Calculated properties

optB88-vdW//r2SCAN+rVV10 gives the reaction [I]* + Hf(NMe2)4 → NMe2* + [I]Hf(NMe2)3 (Hf(NMe2)4 = tetrakis(dimethylamido)hafnium) at a full inhibitor layer of iodoethane (bound by EtI → C2H4* + I* + ½ H2; 2.5 per nm²) on clean (0001) facet of Ru (1.57 nm² cell) (remark: not checked against measurements; from a constrained structure, not a true saddle; the products lie above the transition state) a transition-state level, with the zero of energy at the separated reactants of 0.76 eV. r2SCAN+rVV10 predicts that the etch step F(g) → F (on the site's own Si), with the surface's Ge-Si (the named bond) parted (the first reaction of F• near the Si-Ge back bond of (*Ge)2SiF2; once the site has reacted with 1 F2) on Si0.5Ge0.5(100)-(2×1), with one F on each dimer atom (at a site where one Si atom starts bonded to F at 1.58, F at 1.59, Ge at 2.37, Ge at 2.37 Å, 1.22 nm² cell) (remark: a structure isn't fully relaxed; its electronic state is in doubt; one random arrangement of the alloy) has a bond length of the newly formed Si–F bond in the product state of 1.58 angstrom. ωB97M-V//ωB97X-D3(BJ) predicts that the gas-phase dissociation TeCl(OEt) → TeCl + OEt (remark: not checked against measurements; a structure keeps a stray imaginary mode) has a bond cleavage energy at 0 K of 2.14 eV. RPBE//rev-vdW-DF2 gives the reaction of adsorbed Ir(CH₂CHCHCH₂) with adsorbed O to give adsorbed Ir and adsorbed CH₂CHCH(CH₂)O on the (111) surface of iridium (remark: the saddle is only one stage's, and another may be higher; a much lower path may exist; DFT didn't follow the whole path) an activation barrier with respect to the separately adsorbed reactants of 2.28 eV. CCSD(T)//PBE0-D3(BJ) gives the gas-phase reaction SiCl2 → SiCl + Cl a bond strength as the dissociation enthalpy at T = 298 K of 425.9 kJ mol⁻¹. r2SCAN on HSE06 geometries predicts that a Fe interstitial adjacent to substitutional In in Si (charge 0, spin 3/2, about C2v symmetry, nucleus: Si with 3 Si at 2.33 to 2.34 Å, 1 Fe at 2.45 Å and 1 In at 2.62 Å, 2.45 Å from the atom with the most spin, mean of 2 alike) (remark: the isotropic part lacks core polarization) has a Si-29 contact hyperfine constant of -6.11 MHz and a ²⁹Si anisotropic HFCC A_aniso (A∥ = A_iso + 2A_aniso) of -2.93 MHz. optB88-vdW//rev-vdW-DF2 predicts that CH₃CH₂CH₂CH₃* on Rh(211) (remark: the same calculation in rev-vdW-DF2 missed its lab check on binding energies) has a harmonic free energy of adsorption at 10 Pa and 200 °C of 0.32 eV, a harmonic free energy of adsorption at 10 Pa and 300 °C of 0.54 eV and a harmonic free energy of adsorption at 10 Pa and 400 °C of 0.77 eV. r2SCAN meta-GGA gives interstitial O in amorphous In-Ga-Zn oxide (In:Ga:Zn = 3:2:1) (at a site where it rests at charge 0 as a peroxide ion, with O bonded to In at 2.14 Å, In at 2.14 Å, and O bonded to Zn at 1.96 Å, In at 2.24 Å, Zn at 2.30 Å) (remark: a learned potential made the glass; not checked against measurements, and a related check on crystals missed; the RPA puts such levels lower in energy; one site in one model) a (−2/0) level's depth below the conduction band minimum of 0.93 eV. DFT-LDA predicts that NdScO₃ perovskite (stress-free, space group Pnma, pseudocubic axes a ≤ b ≤ c, single domain at 0 K and fixed strain) (remark: not checked against measurements) has an a-axis relative permittivity between −1 and +1 MV/cm of 23.6, a P_a(1 MV/cm) − P_a(0) of 2.00 μC cm⁻² and a stored energy density ∫E dP from 0 to 1 MV/cm along a of 1.00 J/cm³. DFT-LDA predicts that polar orthorhombic (Pca21) Hf₀.₅Zr₀.₅O₂ with Y on 6.25% of the cation sites and compensating vacancies on 1.56% of the O sites ((111) film at -2% biaxial strain, one quasi-random Hf15Zr15Y2O63 cell, single domain, axis 1 the long one and 3 along the polarization as counted from fluorite) (remark: not checked against measurements) has a piezoelectric strain coefficient d33,f of a clamped thin film, normal to the film plane of -3.00 pm/V. r2SCAN-D4//ωB97X-D3(BJ) gives the gas-phase dissociative ionization e⁻ + AlMe2(SMe) → AlMe2 + SMe⁺ + 2 e⁻ (remark: not checked against measurements) an E_th (thermochemical, 0 K) of 12.86 eV. r2SCAN + SOC predicts that SrAuCd (Pnma) (r2SCAN structure, axes b < a < c) has a mean Fermi velocity v_F of 5.68 ×10⁵ m/s. DFT (PBEsol) predicts that Mn substituting for Ni at the Σ5 (310)[001] symmetric tilt grain boundary in CsCl-type NiAl (3.86 solute atoms per nm²) has a magnetic moment of the Mn solute of 2.78 μB. r2SCAN-D4//PBE0-D3(BJ) gives the gas-phase reaction Cu(OEt) → Cu + OEt (remark: not checked against measurements) a bond strength as the dissociation enthalpy at T = 298 K of 247.6 kJ mol⁻¹. r2SCAN on PBEsol geometries predicts that N interstitial at the 1/2⟨111⟩ edge dislocation in W (Im3̄m, No. 229) (Burgers vector 1/2⟨111⟩, line along ⟨112⟩, glide plane (110), one defect per 7.7 Å of line) (remark: this method missed its lab check) has a dislocation binding energy E_b (E_b > 0 means attraction) of 2.23 eV. ωB97X-D3(BJ) gives gaseous WCl6⁺ (doublet, cation of: tungsten hexachloride) a length of the shortest bond between central W and ligand Cl of 2.190 angstrom, a maximum W–Cl distance (central atom to ligand) of 2.423 angstrom, a θ_min(Cl–W–Cl) of 63 ° and a largest Cl–W–Cl bond angle of 171 °. r2SCAN meta-GGA predicts that an O atom (bonded to 2 In and 1 Zn; to 3 In and 1 Zn without the defect; 3.84 Å from the defect) at interstitial H (charge -1; as a hydroxyl; nearest metals Zn at 2.4 Å, Ga at 2.9 Å, In at 2.9 Å, In at 2.9 Å and In at 3.0 Å) in amorphous mixed oxide of indium, gallium and zinc in the atomic proportions 2:1:1 (remark: such values missed their lab check; a learned potential made the glass; it may ionize in a larger cell; metals trap two of the electrons, and in HSE06 such forms are almost never as stable as charge +1; the sign means little, as η is near 1) has a ¹⁷O NMR quadrupolar coupling parameter C_Q of -3.00 MHz and a η (EFG) of 0.92. HSE06 ΔSCF on r2SCAN geometries predicts that the nearest metal to an H on metal at an O vacancy holding one H (charge +1) in amorphous In-Ga oxide (In:Ga = 1:1) (remark: not checked against measurements; a learned potential made the glass; some sites include a lasting rearrangement of the glass) has a dispersion (1 s.d.) of gallium 2p core-level shifts among the 8 such sites occupied by gallium of 0.19 eV and a dispersion (1 s.d.) of indium 3d core-level shifts among the 4 such sites occupied by indium of 0.22 eV. transition-state theory on r2SCAN+rVV10 gives SiCl4 adsorbed on methylated a-SiO₂ (SiOCH model) with 2.8 Si-CH₃ and 1.4 OH per nm² (1.45 nm² cell) (remark: not checked against measurements; one patch of a glass that a learned potential made; the slab may have a lower form) an Arrhenius parameter E_a of molecular desorption at 250 °C of 0.35 eV, a log₁₀ of the Arrhenius prefactor for desorption of the intact molecule, in s⁻¹, at 250 °C of 15.7, a log10 of the rate coefficient for molecular desorption in s⁻¹ at 150 °C of 11.5, a log10 of the rate coefficient for molecular desorption in s⁻¹ at 250 °C of 12.3 and a log10 of the rate coefficient for molecular desorption in s⁻¹ at 350 °C of 12.8. r2SCAN-D4/SMD//B3LYP-D4 with no outer waters gives the aqueous conversion of [Ga(HO2)3(H2O)2] (trigonal bipyramidal, singlet, ligand bound by 3 O, protonated at O ×3) to [Ga(HO2)3(H2O)3] (octahedral, singlet, ligand bound by 3 O, protonated at O ×3) (balanced by liquid water; ligand, in any protonation state: peroxide) (remark: not checked against measurements) a standard-state Gibbs free energy change (25 °C) of 8.8 kJ mol⁻¹. HSE06 on r2SCAN+rVV10 geometries gives polar orthorhombic (Pca21) Hf0.5Zr0.5O2 with Al on 6.25% of the cation sites and compensating vacancies on 1.56% of the O sites (clamped to the polar phase's (111) plane at +1% biaxial strain, in its own lowest orientation, one quasi-random Hf15Zr15Al2O63 cell) (remark: not checked against measurements) an energy relative to the polar orthorhombic Pca2_1 film of 0.0 meV per formula unit. r2SCAN+rVV10 predicts that a C atom (bonded to 3 H and C; C-C 1.52 Å; one of 2 alike) of intact adsorbed GaEt3 on Mo(110)-(2×1) with 0.5 ML of O in threefold hollow sites (coverage 0.89 per nm²) (remark: at best metastable, as a reacted form is lower) has a minimum bond distance r_min(C–H) of 1.09 angstrom, a maximum C–H bond length of 1.11 angstrom and a vertical offset Δz from the highest non-H atom of the pre-adsorption surface of 2.2 angstrom. transition-state theory on r2SCAN+rVV10 predicts that the reaction Si-O + H2O → Si-OH + H-O of one molecule with one Si-O bond in BPSG dielectric containing three boron and two phosphorus atoms per 14 silicon atoms (represented by Si₂₈B₆P₄O₇₅) (at one 1.62 Å bond picked as typical, with the attacked Si bonded to 4 O, and the leaving O to 2 Si at an angle of 143° to the bond) (remark: not checked against measurements; the glass is a bond-switching model; rough, as the saddle's unstable mode wasn't resolved; no tunnelling or back reaction) has a log₁₀(k_0/s⁻¹) at 900 °C, with the zero-point term absorbed into the prefactor k_0 of 11.9. RPBE//r2SCAN+rVV10 gives the etch step (*N)Si(OH)3 + H2O(g) → *NH + Si(OH)4(g) (H2O breaking the last Si-N back bond; once the site has reacted with 2 H2O) on amorphous Si3N4 with 4.3 NH2 and 4.3 NH per nm² (at the Si that starts bonded to O at 1.62, O at 1.64, O at 1.64 and N at 1.75 Å, whose 1.75 Å bond breaks, 1.16 nm² cell) (remark: not checked against measurements; one patch of a glass that a learned potential made; one site of one small amorphous model; the surface is metastable, as it has a lower form) an energy of adsorption before reaction (negative = favourable) of -0.10 eV.